Simulation summary

Calculations on a neutral sulfur vacancy defect in Li5CuO2S (space group P4/mmm) (supercell size: 36 atoms, reference: pure elements) with PET-OMat-S+D3(BJ) (machine-learned potential) yield a formation energy of 5.51 eV.